HISS predicts that the C_O defect in orthorhombic HfO2 (Pca2_1, no. 29) (on the O site with 3 Hf neighbours at a mean 2.10 Å, net spin 0 μB at charge 0 and 1 μB at charge -1, in a metastable form at charge -1) (remark: a lower electronic state was found; such values missed their lab check) has a vertical photoionization energy (electron release from charge -1) of 4.63 eV and a vertical emission energy if radiative (hole capture at charge -1) of 2.33 eV.